GGA-PBEsol run on full-Heusler MnNi2Ge(110) surface, 8.2 Å thick layer finished: net magnetic moment μ = 1.08 μB/atom
PBE+rVV10L run on tetragonal MnFeNi6 (P4/mmm) finished: net magnetic moment μ = 1.21 μB/atom
GGA-PBE run on rhombohedral CoFe(11-20) surface (R-3m), 5.1 Å thick layer finished: net magnetic moment μ = 2.24 μB/atom
r²SCAN run on MoFe2B4, thin (001)-oriented layer, ca. 12 Å thick, outermost iron exchanged for osmium finished: net magnetic moment μ = 0.10 μB/atom
GGA-PBEsol run on TiAu, thin (110)-oriented layer, ca. 7 Å thick, outermost gold exchanged for palladium finished: net magnetic moment μ = 0.30 μB/atom
GGA-PBEsol run on monoclinic Cr3Te4(110) surface, 7.5 Å thick layer finished: net magnetic moment μ = 1.43 μB/atom
DFT-LDA run on MnSe, thin (001)-oriented layer, roughly 8 angstroms thick (remark: not the ground state) finished: net magnetic moment μ = 2.25 μB/atom
GGA-PBEsol run on orthorhombic RuNbO4 (Cmmm) finished: net magnetic moment μ = 0.02 μB/atom
GGA-PBEsol run on IrPtRh4Co6 (P1) finished: net magnetic moment μ = 1.05 μB/atom
GGA-PBEsol run on L10 NiPt(110) surface (P4/mmm), 9.5 Å thick layer finished: net magnetic moment μ = 0.57 μB/atom
GGA-PBE run on rhombohedral CoAl(10-10) surface (R-3m), 4.7 Å thick layer finished: net magnetic moment μ = 0.45 μB/atom
WC run on Co (Fm-3m) finished: net magnetic moment μ = 1.61 μB/atom; vs measured: saturation moment per atom 1.75 μB (fcc)
GGA-PBE run on FeCo2, (0001) film, about 12 Å thick ({111} on the underlying cubic axes), with Pt for the outermost Co (remark: doubtful) finished: net magnetic moment μ = 1.51 μB/atom
GGA-PBE run on CoPt, (110) film, about 11 Å thick, with Al for the outermost Pt finished: net magnetic moment μ = 0.90 μB/atom
SCAN run on rhombohedral TiInO3 (R3c) finished: net magnetic moment μ = 0.16 μB/atom
GGA-PBE run on Fe3Co2, thin (0001)-oriented layer, ~8 Å slab cut parallel to {111} of the cubic parent structure, with Pt occupying the outermost Co sites finished: net magnetic moment μ = 2.12 μB/atom
GGA-PBE run on rhombohedral CuMnSe2(11-20) surface (R-3m), 5.6 Å thick layer finished: net magnetic moment μ = 1.02 μB/atom
GGA-PBEsol run on MgMnMo2N4 (P-3m1), (11-20) surface, 7.1 Å film finished: net magnetic moment μ = 0.30 μB/atom
r²SCAN run on tetragonal CsErSe4 (P4/nbm) (remark: not the ground state) finished: net magnetic moment μ = 0.49 μB/atom
GGA-PBE run on NiAs-type VP(10-10) surface (P63/mmc), 10.9 Å thick layer (remark: doubtful) finished: net magnetic moment μ = 0.23 μB/atom
GGA-PBEsol run on tetragonal BaCo2As2(101) surface (I4/mmm), 7.4 Å thick layer finished: net magnetic moment μ = 0.00 μB/atom
LDA+U run on hexagonal BaSrMn2O6 (P-6m2) (remark: not the ground state) finished: net magnetic moment μ = 0.60 μB/atom
GGA-PBEsol run on L12 Ni3Pt(111) surface, 8.3 Å thick layer finished: net magnetic moment μ = 0.63 μB/atom
GGA-PBEsol run on MgFeF4, thin (100)-oriented layer, t_film ≈ 10 Å, surface ∥ parent {110}_tet, Br replacing the outermost F finished: net magnetic moment μ = 0.65 μB/atom